First-principles data

- tetragonal SrTiO3 (I4/mcm), Pt on Ti's site, charge -1, spin 1/2, about C1 symmetry, nucleus: Ti with 6 O at 1.79 to 2.03 Å, 3.93 Å from the atom with the most spin: hybrid DFT (HSE06) (remark: hardly checked against measurements for such a metal; some of the distortion may be the host's own) isotropic part of the ⁴⁷Ti hyperfine tensor -8.69 MHz, ⁴⁷Ti anisotropic hyperfine coupling b (A∥ = a + 2b) -1.71 MHz
- rutile TiO2 (P42/mnm), aluminum-gallium pair (AlTi–GaTi), charge -1, spin 1/2, about C1 symmetry, nucleus: Ti with 6 O at 1.88 to 2.01 Å, 4.52 Å from the atom with the most spin: r2SCAN on HSE06 geometries (remark: this charge is never the stable one; in a test radical the isotropic part was over 25% off the all-electron value) isotropic part of the ⁴⁷Ti hyperfine tensor -0.23 MHz, ⁴⁷Ti anisotropic hyperfine coupling b (A∥ = a + 2b) -0.18 MHz